DFT results

r2SCAN predicts that Se on F's site in α-AlF3 [R-3c] has a Se–F nearest-neighbour bond length for charge +1 of 2.13 Å, a Se displacement from the ideal lattice site, charge state +1 of 1.02 Å, a Se–Al nearest-neighbour bond length for charge 0 of 2.30 Å, a Se displacement from the ideal lattice site, charge state 0 of 0.80 Å, a Se–Al nearest-neighbour bond length for charge -1 of 2.23 Å and a Se displacement from the ideal lattice site, charge state -1 of 0.81 Å.